r2SCAN's harmonic phonons run on ScGa7N8 [Cm, #8] finished: band-gap ZPR (fixed lattice, r2SCAN phonons) = -211 meV, ΔEg(300 K) at fixed lattice parameters with r2SCAN phonons = -270 meV
r2SCAN's harmonic phonons run on SbO(PO4) [C2/c, #15] finished: band-gap ZPR (fixed lattice, r2SCAN phonons) = -604 meV, ΔEg(300 K) at fixed lattice parameters with r2SCAN phonons = -749 meV